Calculated properties

Task: estimate the r2SCAN result for Cu2 Li1 P1 Se4 (I-42m, tetragonal) (remark: doubtful).
Answer: hole effective mass m_h* harmonically averaged over directions 0.407 m_0

Task: estimate the PET-MAD-S 1.6 (machine-learned potential) result for Mo2Ru (I4/mmm) (on the lattice of Ta2Ru) (remark: without LO-TO splitting).
Answer: highest optical phonon frequency at Γ 241 cm-1